First-principles data

Calculations on HgTl<sub>2</sub>SiPo<sub>4</sub> [I-42m, no. 121] with r²SCAN+rVV10 yield a B<sub>0</sub> of 27 GPa.